Calculated properties

PBEsol gives Ca3Ni7Si2 [R-3m] a lattice parameter a of 5.118 angstrom, a c-axis lattice parameter of 22.72 angstrom, a mass per unit volume of 5.676 g/cc, a nearest-neighbor distance averaged over all atoms of 2.463 angstrom and a shortest nearest-neighbor distance of 2.275 angstrom.
r2SCAN predicts that Au substituting for Pd in SrPd4Bi2 [I4/mcm] (6.25% Au) has a lattice parameter a of 8.391 angstrom, a c-axis lattice parameter of 8.761 angstrom, an avg. dopant–NN distance (11 neighbors) of 3.039 angstrom and a volume change per atom of 1.001 %.
HSE06 predicts that Se replacing S (Se(S)) (site 1 of 2) in Mg5MnS6 [C2/m] (dopant: Se, 16.7%) has a lattice parameter a of 6.424 angstrom, a cell length b of 11.13 angstrom, a c-axis lattice parameter of 6.422 angstrom, an avg. dopant–NN distance (6 neighbors) of 2.678 angstrom and a volume change per atom of 2.689 %.
r2SCAN gives ScCu2Al3 [P6/mmm] a lattice parameter a of 5.203 angstrom, a c-axis lattice parameter of 3.988 angstrom, a mass per unit volume of 4.493 g/cc, a nearest-neighbor distance averaged over all atoms of 2.581 angstrom and a mean nearest-neighbour (NN) distance of aluminum for a coordination number of 8 of 2.549 angstrom.
HSE06 gives Sr substituting for Ca (4-fold site) in Ca4PdN2 [Cmcm] (1 in 16) a lattice parameter a of 3.720 angstrom, a cell length b of 12.21 angstrom, a c-axis lattice parameter of 12.34 angstrom, an avg. dopant–NN distance (4 neighbors) of 2.704 angstrom and a volume change per atom of 1.390 %.
r2SCAN gives Cd7SSe2Te4 [Cm] a lattice parameter a of 32.09 angstrom, a cell length b of 4.485 angstrom and a c-axis lattice parameter of 6.305 angstrom.
r2SCAN predicts that LaCu2GaGe [I4mm] has a lattice parameter a of 4.246 angstrom and a c-axis lattice parameter of 10.10 angstrom.
r2SCAN gives PtNiZn3 [C2/c] a lattice parameter a of 4.444 angstrom, a cell length b of 13.72 angstrom, a c-axis lattice parameter of 4.445 angstrom, a mass per unit volume of 11.38 g/cc, a nearest-neighbor distance averaged over all atoms of 2.585 angstrom and a conventional unit cell angle β of 104.3 deg.
r2SCAN predicts that Heusler ScPd2Al [Fm-3m] has a lattice parameter a of 6.342 angstrom, a mass per unit volume of 7.416 g/cc, a nearest-neighbor distance averaged over all atoms of 2.746 angstrom and a shortest nearest-neighbor distance of 2.746 angstrom.
HSE06 gives zinc selenide (ZnSe) [R3m] a lattice parameter a of 4.028 angstrom, a c-axis lattice parameter of 29.69 angstrom, a mass per unit volume of 5.172 g/cc, a nearest-neighbor distance averaged over all atoms of 2.468 angstrom and a shortest nearest-neighbor distance of 2.467 angstrom. Experimentally, ZnSe (zincblende, F-43m) has a density of 5.27 g/cm³.
PBEsol gives Tl2CuNiF6 [P4/mmm] (remark: not the ground state; doubtful) a lattice parameter a of 4.069 angstrom and a c-axis lattice parameter of 8.143 angstrom.
r2SCAN gives Ru replacing Ti (Ru(Ti)) (site 1 of 2) in hexagonal barium titanate [P63/mmc] (1 of 6 replaced) a lattice parameter a of 5.739 angstrom, a c-axis lattice parameter of 13.95 angstrom, an avg. dopant–NN distance (6 neighbors) of 2.001 angstrom and a volume change per atom of 0.125 %.
r2SCAN predicts that a Be substitutional (Be(Al)) in aluminum (Al) [I4/mmm] (1 of 36 replaced) has a lattice parameter a of 2.801 angstrom, a c-axis lattice parameter of 4.009 angstrom, an avg. dopant–NN distance (12 neighbors) of 2.765 angstrom and a volume change per atom of -1.166 %.
r2SCAN gives Hf substituting for Sc in rock-salt ScS [Fm-3m] (1 in 16) a lattice parameter a of 5.205 angstrom, an avg. dopant–NN distance (6 neighbors) of 2.603 angstrom and a volume change per atom of -0.287 %.
r²SCAN+rVV10 predicts that NbMoSn2S8 [Pmm2] has a lattice parameter a of 3.429 angstrom, a cell length b of 12.07 angstrom and a c-axis lattice parameter of 6.157 angstrom.
r2SCAN gives Ta4InC3 [P63/mmc] a lattice parameter a of 3.150 angstrom and a c-axis lattice parameter of 24.88 angstrom.
r2SCAN predicts that Th2N2Se [P-3m1] has a lattice parameter a of 4.040 angstrom and a c-axis lattice parameter of 7.194 angstrom. In experiments on it, a = 4.029, c = 7.156 Å (Ce2O2S type, X-ray diffraction).
r2SCAN predicts that AgSnCrSe3 [Cmcm] has a lattice parameter a of 3.774 angstrom, a cell length b of 14.62 angstrom, a c-axis lattice parameter of 10.29 angstrom, a mass per unit volume of 6.031 g/cc, a nearest-neighbor distance averaged over all atoms of 2.582 angstrom and a shortest nearest-neighbor distance of 2.534 angstrom.
r2SCAN predicts that Sc4Rh5In [P4/mmm] has a lattice parameter a of 3.223 angstrom, a c-axis lattice parameter of 15.89 angstrom, a mass per unit volume of 8.142 g/cc, a nearest-neighbor distance averaged over all atoms of 2.765 angstrom and a shortest nearest-neighbor distance of 2.749 angstrom.
rev-vdW-DF2 gives GeI2 [P-3m1] a lattice parameter a of 4.238 angstrom, a c-axis lattice parameter of 20.87 angstrom, a mass per unit volume of 5.009 g/cc, a nearest-neighbor distance averaged over all atoms of 3.017 angstrom and a mean layer spacing of 6.958 angstrom.
PBEsol predicts that Ta4Co5 [I4/mmm] has a lattice parameter a of 8.010 angstrom, a c-axis lattice parameter of 3.724 angstrom, a mass per unit volume of 14.16 g/cc, a nearest-neighbor distance averaged over all atoms of 2.491 angstrom and a shortest nearest-neighbor distance of 2.448 angstrom.
r2SCAN gives Ag substituting for Pd (4-fold site) in Sc2IrPd3Si4 [C222] (1 in 9) a lattice parameter a of 5.528 angstrom, a cell length b of 5.523 angstrom, a c-axis lattice parameter of 10.49 angstrom, an avg. dopant–NN distance (4 neighbors) of 2.489 angstrom and a volume change per atom of 0.602 %.
r2SCAN gives Ba2SrCr2O8 [R3m] a lattice parameter a of 5.679 angstrom and a c-axis lattice parameter of 20.97 angstrom.
r²SCAN+rVV10 gives As replacing Te (As(Te)) (site 2 of 3) in molybdenum ditelluride (MoTe2) [P-6m2] (dopant: As, 4.17%) a lattice parameter a of 3.534 angstrom, a c-axis lattice parameter of 21.88 angstrom, an avg. dopant–NN distance (3 neighbors) of 2.518 angstrom and a volume change per atom of -0.992 %.